- clean (111) surface of copper, reaction Ru(tmm)(CO)3 → Ru(tmm)(CO)2* + CO* (Ru(tmm)(CO)3 = tricarbonyl(trimethylenemethane)ruthenium) at a full inhibitor layer of pivalic acid (bound by tBuCOOH → C5H9O2* + ½ H2; 3.4 per nm²), less one molecule per cell,, lateral cell area: 1.48 nm²: rev-vdW-DF2//r²SCAN+rVV10 (remark: not checked against measurements; an unconfirmed saddle; the inhibitors move aside, over an unknown barrier) TS energy on the inhibited surface relative to that on the uninhibited surface, each at its best site 0.15 eV
- model native oxide of Mo: a-MoO3, 4.1 OH nm⁻², reaction MoCl5 → MoCl4* + Cl* at a full inhibitor layer of 3-hexyne (bound by hexyne + H* → C6H11*; 2.7 per nm²), less one molecule per cell,, lateral cell area: 1.46 nm²: r²SCAN+rVV10 (remark: not checked against measurements; one patch of a glass that a learned potential made; the top may be a constrained point on the way into the layer) TS energy on the inhibited surface relative to that on the uninhibited surface, each at its best site 0.23 eV